DFT results

We ran r²SCAN+rVV10 on a Mo dopant on a Ge site in ordered GeSe0.75S0.25 in P-1 (at the 2i position of the ordered alloy, a site surrounded by 1 S and 2 Se atoms at 2.53 Å on average) (remark: the spin is unsure) and found that its unpaired electrons (charge +1) is 3, its unpaired electrons (charge 0) is 2, its unpaired electrons (charge -1) is 1, its unpaired electrons (charge -2) is 0.0, its local moment on the Mo atom (charge +1, in its PAW sphere) is 2.38 μB and its local moment on the Mo atom (charge 0, in its PAW sphere) is 1.74 μB.
We ran r²SCAN+rVV10 on a Ba dopant on a Cd site in CdTe and found that its unpaired electrons (charge +1) is 1 and its unpaired electrons (charge 0) is 0.0.